First-principles data

F_i at the asymmetric 70° GB (10 6̄ 4̄ 1)/(8 6̄ 2̄ 9̄), hcp Ru, position 1 in the MLIP stability order of 79 sites (most stable = 1), coverage of 0.99 solute atoms per nm² by PBEsol + Landauer transport (remark: the same calculation in r2SCAN missed its lab check on pure metals' clean boundaries; the solute changed the boundary's structure) → additional specific resistance due to the solute 0 fΩ m², specific resistance 0.763 fΩ m², average electron reflection coefficient, incident from the (10 6̄ 4̄ 1) grain 51.6 %, average electron reflection coefficient, incident from the (8 6̄ 2̄ 9̄) grain 57.4 %, specific Landauer conductance (per unit area) 0.7145 ×10¹⁵ S/m²
asymmetric high-angle grain boundary in bcc Mo, Σ33 (2̄ 1̄3 5)/(3̄ 3̄ 2), 33.6°, with interstitial C impurity, position 56 in the MLIP stability order of 76 sites (most stable = 1), coverage of 0.72 solute atoms per nm² by r²SCAN + Landauer transport (remark: this method missed its lab check on pure metals' clean boundaries) → additional specific resistance due to the solute 0.037 fΩ m², specific resistance 0.875 fΩ m², average electron reflection coefficient, incident from the (2̄ 1̄3 5) grain 51.9 %, average electron reflection coefficient, incident from the (3̄ 3̄ 2) grain 51.2 %, specific Landauer conductance (per unit area) 0.5886 ×10¹⁵ S/m²
P-decorated Σ7(321)/[1̄11] STGB in bcc-W, solute in interstitial positions, 5.32 per nm² of boundary area by r²SCAN + Landauer transport (remark: this method missed its lab check on pure metals' clean boundaries; may not be converged) → additional specific resistance due to the solute 0.71 fΩ m², specific resistance 1.89 fΩ m², mean electron reflectivity 61.1 %, specific Landauer conductance (per unit area) 0.3234 ×10¹⁵ S/m²
interstitial B at the Σ3 (112)[1-10] symmetric tilt grain boundary in fluorite CoSi2, 0.96 at/nm² of solute by PBEsol + Landauer transport (remark: the same calculation in r2SCAN missed its lab check on pure metals' clean boundaries; may not be converged) → additional specific resistance due to the solute 0.11 fΩ m², specific resistance 1.72 fΩ m², mean electron reflectivity 58.4 %, specific Landauer conductance (per unit area) 0.3402 ×10¹⁵ S/m²
Si in fcc Rh (at the Σ3 (111)[11̄0] coherent twin STGB), on Rh sites, solute coverage 3.2 atoms/nm² by r²SCAN + Landauer transport (remark: this method missed its lab check on pure metals' clean boundaries; may not be converged) → additional specific resistance due to the solute 0.233 fΩ m², specific resistance 0.307 fΩ m², mean electron reflectivity 40.4 %, specific Landauer conductance (per unit area) 1.317 ×10¹⁵ S/m²
S occupying Ru sites at a symmetric tilt boundary in CsCl-type RuAl (Σ = 5, boundary plane (210), tilt axis [001]), 2.51 at/nm² of solute by LAK + Landauer transport (remark: the same calculation in r2SCAN missed its lab check on pure metals' clean boundaries; may not be converged) → additional specific resistance due to the solute 0.15 fΩ m², specific resistance 2.10 fΩ m², mean electron reflectivity 73.6 %, specific Landauer conductance (per unit area) 0.3513 ×10¹⁵ S/m²
interstitial oxygen impurity at the asymmetric Σ75 (3 4̄ 0)/(2 1̄1 10) grain boundary with 52.2° misorientation in NiAl (CsCl structure), position 73 in the MLIP stability order of 141 sites (most stable = 1), coverage of 0.81 solute atoms per nm² by r²SCAN + Landauer transport (remark: this method missed its lab check on pure metals' clean boundaries; it moved off that site as it relaxed; may depend on the cell's size; may not be converged) → additional specific resistance due to the solute 0.091 fΩ m², specific resistance 0.813 fΩ m², average electron reflection coefficient, incident from the (3 4̄ 0) grain 45.3 %, average electron reflection coefficient, incident from the (2 1̄1 10) grain 45.8 %, specific Landauer conductance (per unit area) 0.5607 ×10¹⁵ S/m²
Cl substituting for Cu at the (211) twin boundary in θ-CuAl2, 1.36 at/nm² of solute by PBEsol + Landauer transport (remark: the same calculation in r2SCAN missed its lab check on pure metals' clean boundaries; may include another fault beside the boundary; may not be converged) → additional specific resistance due to the solute 0.18 fΩ m², specific resistance 1.05 fΩ m², mean electron reflectivity 50.8 %, specific Landauer conductance (per unit area) 0.4856 ×10¹⁵ S/m²
Zn-doped Σ13 (320)[001] symmetric tilt GB in fcc Cu, on Cu sites, solute coverage 1.45 atoms/nm² by r²SCAN + Landauer transport (remark: this method missed its lab check on pure metals' clean boundaries; may not be converged) → additional specific resistance due to the solute -0.007 fΩ m², specific resistance 0.111 fΩ m², mean electron reflectivity 11.4 %, specific Landauer conductance (per unit area) 1.032 ×10¹⁵ S/m²
Ru in the Σ = 5 (210) symmetric tilt boundary of fcc Ir, tilt axis [001], on Ir sites, solute coverage 3.03 atoms/nm² by PBEsol + Landauer transport (remark: the same calculation in r2SCAN missed its lab check on pure metals' clean boundaries; the solute hardly binds there; the solute's site lies off the boundary plane; may not be converged) → additional specific resistance due to the solute 0.063 fΩ m², specific resistance 0.511 fΩ m², mean electron reflectivity 51.3 %, specific Landauer conductance (per unit area) 1.004 ×10¹⁵ S/m²
(011) twin grain boundary in MnP-type NiSi decorated with interstitial B atoms, 3.01 at/nm² of solute by LAK + Landauer transport (remark: the same calculation in r2SCAN missed its lab check on pure metals' clean boundaries; may not be converged) → additional specific resistance due to the solute 0.54 fΩ m², specific resistance 2.43 fΩ m², mean electron reflectivity 57.6 %, specific Landauer conductance (per unit area) 0.2374 ×10¹⁵ S/m²
Co substituting for Mo at the (112)[1-10] symmetric tilt grain boundary in C11b MoSi2, 1.22 solute atoms per nm² by PBEsol + Landauer transport (remark: the same calculation in r2SCAN missed its lab check on pure metals' clean boundaries; may not be converged; sensitive to the cell, as the crystal has few channels) → additional specific resistance due to the solute 1.8 fΩ m², specific resistance 15.6 fΩ m², mean electron reflectivity 69.2 %, specific Landauer conductance (per unit area) 0.04448 ×10¹⁵ S/m²